Calculated properties

ordered CsBeBr0.5Cl2.5 (space group Cm, monoclinic) | DFT-HSE06 | calculated band gap 6.72 eV
Fr2AuCl5 (space group P4/mmm, tetragonal) | v2-sregTM | calculated band gap 0.00 eV
Mg3Mn3Se4Te2 (space group P3m1, trigonal), (0001) plane strained biaxially by +3%, remaining dimensions unchanged | DFT-r2SCAN (remark: not the ground state) | calculated band gap 0.92 eV
Ba2SrRuS6 (space group R-3, rhombohedral) | PBEsol+SOC (remark: not the ground state) | calculated band gap 0.00 eV
ordered PbSe0.25Te0.75 (space group P4/mmm, tetragonal), (110) biaxial strain, ε = +1.5% | LC-ωPBE | calculated band gap 4.73 eV
MgSm2Y (space group P4mm, tetragonal) | HISS | calculated band gap 0.00 eV
Ca2AuAl7 (space group P4mm, tetragonal) | BLYP | calculated band gap 0.00 eV
Rb2PbCl6 (space group P-3m1) | optB86b-vdW | calculated band gap 0.99 eV
Ba2V2Se2OF2 (space group I4/mmm, tetragonal) | DFT-PBEsol (remark: not the ground state; doubtful: it relaxed to a cell whose proportions differ from the given one's by over 8%) | calculated band gap 0.00 eV
wurtzite ZnO (space group P63mc), +4.5% shear strain between [0001] and [1-100] | PBEsol+D3 | calculated band gap 0.90 eV; vs experimental value: unstrained ZnO (wurtzite, P63mc): band gap 3.37 eV
Li3Tl2Br5 (space group C2/m) | DD-r2SCANH+SOC | calculated band gap 4.71 eV
PdPtAg10 (space group C2/m, monoclinic) | DFT-HSE06 | calculated band gap 0.00 eV
Ga2CS (space group P-4m2, tetragonal) | TASK | calculated band gap 1.18 eV
In7NP6 (space group I-4m2, tetragonal) | GW (G0W0@PBEsol) | calculated band gap 0.61 eV
Ir3Li (space group P4/mmm, tetragonal), at the lattice parameters of Ir3Zn | vdW-DF-cx | calculated band gap 0.00 eV
ordered Mg0.5Zn0.5S (space group Pna2_1, orthorhombic), (001) plane strained biaxially by +1%, remaining dimensions unchanged | DFT-r2SCAN | calculated band gap 3.36 eV